First-principles data

According to HSE06 on r²SCAN+rVV10 geometries, wurtzite GaN with B on 8.33% of the cation sites ((0001) film at +2% biaxial strain, one quasi-random Ga44B4N48 cell, uniform polarization reversal through the layered hexagonal structure) has a computed VBM–CBM gap (at the transition state) of 3.29 eV. At the r²SCAN + Boltzmann transport with a constant mean free path level, cubic Cu5Lu (structure optimized with r2SCAN) (remark: not checked against measurements) shows a three-axis average of the transverse orbital MR at a field-mean free path product of 100 T nm of 3.9 %, a three-axis average of the transverse orbital MR at a field-mean free path product of 1000 T nm of 71 %, an orbital magnetoresistance with field parallel to current (average of three axes, B times mean free path = 100 T nm) of 2.0 % and an orbital magnetoresistance with field parallel to current (average of three axes, B times mean free path = 1000 T nm) of 31 %. At the DFT (r2SCAN) level, a Zn atom (bonded to 4 O; 3.07 Å from the defect) at an O vacancy (charge 0; the missing O was bonded to 1 In, 1 Ga and 1 Zn; nearest metals In at 1.6 Å, Ga at 1.6 Å, Zn at 2.7 Å, Zn at 3.1 Å and Ga at 3.4 Å) in amorphous InGaZnO4 (remark: such values missed their lab check; a learned potential made the glass) shows a zinc-67 quadrupolar coupling C_Q of -25.5 MHz and an electric-field-gradient (EFG) asymmetry η of 0.58. At the PBEsol + Boltzmann transport with a constant relaxation time level, Al4Zr5 in P6_3/mcm (structure optimized with r2SCAN) (remark: the same calculation in r2SCAN missed its lab check on Hall coefficients for a constant mean free path; so anisotropic that a polycrystal's value can lie far from the mean) shows an ordinary low-field Hall coefficient R_H for B ∥ a at 295 K (negative for electrons) of -0.808 ×10⁻¹⁰ m³/C, a 295 K low-field ordinary Hall coefficient (B along c, electrons negative, holes positive) of 14.4 ×10⁻¹⁰ m³/C and a directional mean of the ordinary Hall coefficient for ω_cτ ≪ 1 at 295 K (R_H < 0 for electrons) of 4.25 ×10⁻¹⁰ m³/C. At the ωB97M-V//ωB97X-D3(BJ) level, gas-phase fragmentation of the SiFCl2I⁻ anion to F⁻ and neutral SiCl2I (remark: not checked against measurements) shows an E_diss at 0 K of 4.23 eV. According to ωB97M-V/C-PCM//B3LYP-D4, the Si(OH)3-NHSiH3 + NH3 reaction in water (Si–N bond breaking, silicon nitride cluster model) (3 additional explicit water molecules, 1 M etchant, associative mechanism) (remark: this method missed its lab check) has a Gibbs energy of the third reaction intermediate (adduct) minus the summed Gibbs energies of the individual reactants at 25 °C of 57.8 kJ mol⁻¹, a ΔG(TS4) vs. separated reactants (Si–N cleavage, 25 °C) of 73.2 kJ mol⁻¹ and a G_rel of the product complex (25 °C, reference: infinitely separated reactants) of 34.5 kJ mol⁻¹. According to ωB97X-D3(BJ), gaseous Al(OSiH2OSiH2OCH(CH3)2)(CH3)2 has a permanent dipole moment of 4.72 D. According to RPBE//r²SCAN+rVV10, the reaction Zn* + Cl* + C2H6(g) → Zn(C2H5)* + HCl(g) at a top Zn atom (originally bonded to 4 Cl) on delta-ZnCl2 (100) (1.82 nm² supercell) (remark: not checked against measurements) has a ΔE_uptake of the ligand of 2.27 eV.